Simulation summary

Task: estimate the r2SCAN+rVV10 shifted to the HSE06 gap result for Mg3Sb2 (Ia-3).
Answer: long-wavelength limit of the optical refractive index n∞ 2.91, optical dielectric constant 8.47, index of refraction at 589 nm 3.37, optical absorption edge at 1 μm⁻¹ (direct transitions only) 2.50 eV, calculated blueshift of the absorption onset from the bandgap 0.73 eV and optical absorption edge at 10 μm⁻¹ (direct transitions only) 2.74 eV